Simulation summary

Crystal  Space group  Case  Functional  Remark  Surface energy σ [J/m^2]
tetragonal CrRh2Co(100) slab  I4/mmm  thickness t = 5.6 Å  HSE  doubtful: it includes the strain energy of another functional's geometry  2.07
monoclinic Hf2CuGe(010) slab  P21/m  thickness t = 7.5 Å  SCAN+rVV10  doubtful: it includes the strain energy of another functional's geometry  2.28